Task: estimate the DFT-PBEsol result for CdNiO2 (space group R-3m).
Answer: magnetization M 0.50 μB/atom

Task: estimate the DFT-PBE result for Mo6NiSe8 (space group R-3).
Answer: magnetization M 0.05 μB/atom

Q: What does DFT-PBEsol give for Fe3GeS4O (space group P-6m2)?
A: The magnetization M is 1.21 μB/atom.

Task: estimate the optB86b-vdW result for BaSrRu2O6 (space group P4/mmm) (+2% uniaxial deformation along [110]).
Answer: magnetization M 0.36 μB/atom

Q: What does DFT-PBEsol give for triclinic nickel metavanadate (uniaxial [001] strain of +2%, laterally clamped)?
A: The magnetization M is 0.22 μB/atom.

Task: estimate the PBE+rVV10L result for Hf2CrN3 (space group P-3m1).
Answer: magnetization M 0.32 μB/atom

Q: What does SCAN give for Mn2SeTe (space group P-6m2)?
A: The magnetization M is 0.00 μB/atom.

Task: estimate the DFT-r2SCAN result for MnFePtNi (space group Pmmm) (+0.8% uniaxial strain along [100]).
Answer: magnetization M 2.02 μB/atom

Q: What does DFT-PBE give for TaCo2 (space group Fd-3m)?
A: The magnetization M is 0.15 μB/atom.

Task: estimate the rSCAN result for RuBiFe2O6 (space group R3).
Answer: magnetization M 0.10 μB/atom

Q: What does DFT-PBE give for TaVCo2 (space group P4/mmm)?
A: The magnetization M is 0.20 μB/atom.

Task: estimate the DFT-PBEsol result for MgFeO2 (space group R-3m) (+0.8% biaxial strain in the (0001) plane).
Answer: magnetization M 1.00 μB/atom